Simulation summary

At the perturbation theory (r2SCAN) level, iron zinc gallium germanide (Fe2ZnGa4Ge) (Pnnm, #58) (temperature: 600, bands: hse06, carriers: holes, doping: 19) shows an electronic permittivity, as AMSET was given it of 23.1.

According to perturbation theory (r2SCAN), Ga2GeTe2 (R3m, #160) (temperature: 600, bands: hse06, carriers: electrons, doping: 19) has an electronic permittivity, as AMSET was given it of 9.6.

According to perturbation theory (r2SCAN), LiZr2RhIrCuSn2 (R3m) (temperature: 600, bands: hse06, carriers: holes, doping: 19) has an electronic permittivity, as AMSET was given it of 21.4.

At the perturbation theory (r2SCAN) level, BiSiTe3 (R-3, #148) (temperature: 900, bands: hse06, carriers: holes, doping: 19) shows an electronic permittivity, as AMSET was given it of 13.1.